| crystal | space group | theory | remark | formation energy [eV per atom] |
|---|---|---|---|---|
| monoclinic AgCaLaTe3 | P2_1/m | DFT (LDA) | doubtful: it includes the strain energy of another functional's geometry | -1.26 |